surface reaction C2H5_ads → C2H4_ads + H_ads on single-crystal Ru(10-15) by r²SCAN+rVV10//rev-vdW-DF2 (remark: the same calculation in rev-vdW-DF2 missed its lab check) -> transition-state energy relative to the adsorbed reactant 0.10 eV